Simulation summary

r²SCAN+rVV10 gives polar orthorhombic Pca2₁ HfO2 with La on an Hf site paired with a vacant O site at the 180° domain wall on (100) (with the tetragonal pattern reversed and the polar layers in register, charge +1, defect at (0, 0, 0) and (0.25, -0.25, -0.25) of the non-polar parent's cell, 3-fold O site, one defect per 51 Å² of wall) a shortest lanthanum bond at the most stable domain-wall position of 2.18 Å, a Bader atomic charge of La in the minimum-energy configuration at the domain wall of 2.12 e, a d_min(La) in the preferred domain of 2.18 Å and a Bader charge of La in its preferred domain of 2.12 e.